According to MACE-MPA-0 (machine-learned potential), tetragonal BiO<sub>2</sub> (space group P4<sub>2</sub>/mnm, no. 136) (started as Imma) has an energy difference ΔE vs. the rutile-type polymorph of 0.00 meV atom⁻¹.

According to SCAN, orthorhombic VGe<sub>2</sub> (space group Fddd, no. 70) (remark: doubtful: it includes the strain energy of another functional's geometry) has a formation energy of -0.18 eV/atom.

According to r2SCAN+rVV10, tetragonal TaNi<sub>2</sub>Al<sub>5</sub> (space group I4/mmm, no. 139) has a cell volume per atom of 13.7 Å³/atom.

At the GW (G₀W₀@HSE06) level, tetragonal Na<sub>2</sub>HgGeS<sub>4</sub> (space group I-42m, no. 121) shows a calculated E<sub>g</sub>^dir of 3.301 eV.